Computed values

monoclinic HfSi4Ti3 (Pm), under biaxial strain of -3% in the (001) plane
functional: DFT (PBE)
unit cell dimension a: 4.927 angstrom
lattice parameter b: 3.570 angstrom
cell parameter along the c axis: 6.834 angstrom
ρ: 6.002 g/cm³
mean nearest-neighbour distance: 2.463 angstrom
minimum first-shell coordination distance d_min of Si: 2.365 angstrom

orthorhombic Cd7HgSe6Te2 (Amm2)
functional: DFT (PBEsol)
unit cell dimension a: 4.384 angstrom
lattice parameter b: 17.52 angstrom
cell parameter along the c axis: 12.34 angstrom
ρ: 6.013 g/cm³
mean nearest-neighbour distance: 2.656 angstrom

rhombohedral N2SiZn (R3m)
functional: DFT (PBE)
unit cell dimension a: 3.083 angstrom
cell parameter along the c axis: 15.67 angstrom
ρ: 4.690 g/cm³
mean nearest-neighbour distance: 1.789 angstrom

rhombohedral Co2OS (R-3m), FM ordering
functional: DFT (PBEsol)
unit cell dimension a: 2.892 angstrom
cell parameter along the c axis: 16.70 angstrom
ρ: 6.835 g/cm³
mean nearest-neighbour distance: 2.136 angstrom